Calculated properties

Pd2Pt2SiGe3 (I4mm) / LDA (remark: doubtful: it includes the strain energy of another functional's geometry) / enthalpy of mixing ΔH_mix from the I4mm end members Pd4SiGe3 and Pt4SiGe3 4.295 meV/atom